Calculated properties

| Formula | Case | Method | Remark | Result |
|---|---|---|---|---|
| freestanding (100)-oriented antipolar Pbca Hf0.5Zr0.5O2 thin film with a thickness of 6 cation layers | Miller indices referred to a 10.0 × 5.2 × 5.1 Å cell, alternating Hf and Zr planes, clean surface | r2SCAN+rVV10 | not checked against measurements | average metal–oxygen bond distance for surface O bonded to 2 cations 1.98 Å; average q_Bader of surface O bound to 2 cations -1.23 e; average metal–oxygen bond distance for surface O bonded to 4 cations 2.22 Å; average q_Bader of surface O bound to 4 cations -1.37 e |
| amorphous InGaO_x (In/Ga = 1/2) | In atom (neighbours O at 2.13, 2.13, 2.20, 2.23 and 2.34 Å; H at 1.84 Å; nearest metal Ga at 3.03 Å; 1.84 Å from the defect) at interstitial H (charge -1; as H on metal; nearest metals In at 1.8 Å, Ga at 2.1 Å, Ga at 3.1 Å, Ga at 3.4 Å and Ga at 3.7 Å) | HSE06 on r2SCAN geometries | such values missed their lab check, which had only other elements; a learned potential made the glass; usually not the lowest form at this charge; the sign means little, as η is near 1 | ¹¹⁵In nuclear quadrupole coupling constant (C_Q) 267 MHz; EFG asymmetry parameter η 0.88 |
| 6-atom Mn nucleus on a Ru(0001) substrate | before reaction with the surface | r2SCAN+rVV10 | this method missed its lab check; a larger cell may hold a lower, longer shape; the program warned about an electronic state | energy of the heaped or upright form less the flat-lying form 1.50 eV |
| amorphous In-Ga-Zn oxide (In:Ga:Zn = 1:3:2) | Zn atom (bonded to 4 O; 3.31 Å from the defect) at an O vacancy holding two H (charge 0; as two H on metals; the missing O was bonded to 2 Ga and 1 Zn; nearest metals Ga at 1.9 Å, Ga at 2.0 Å, Zn at 2.2 Å, Ga at 3.1 Å and Ga at 3.2 Å) | r2SCAN | not checked against measurements; a learned potential made the glass; with the core hole its sign may differ | initial-state ΔBE(Zn 1s) vs. the Zn mean in the defect-free film -0.51 eV; initial-state ΔBE(Zn 1s) vs. the same atom without the defect -0.07 eV |